Computed values

Within RPBE, a single C adatom on the Ru(10$\bar{1}$0) surface (remark: not checked against measurements; the program warned about an electronic state; the slab's magnetism may be an artefact) is found to have an adsorption energy from the free atom (negative if bound) of -6.941 eV.